Calculated properties

Compound  Symmetry  System  Method  Remark  Thermopower S with 1e+18 carriers/cm³ at 300 K [μV/K]  Thermopower S with 1e+19 carriers/cm³ at 300 K [μV/K]  Thermopower S with 1e+20 carriers/cm³ at 300 K [μV/K]  Thermopower S with 1e+21 carriers/cm³ at 300 K [μV/K]
RbSmSe2  R-3m, #166  hole carriers  r2SCAN + SOC  -  448  257  107  35
Cu2SiSe2S  Cmc21, #36  n-type carriers  HSE06 + SOC  -  -527  -332  -158  -48
kermesite (antimony oxysulfide)  -  n-type carriers  r2SCAN + SOC  -  -528  -332  -146  -13
Na2Pt(OH)6  P-3  holes  r2SCAN + SOC  The holes are so heavy that they may hop rather than move in bands, which the calculation assumes  808  609  411  213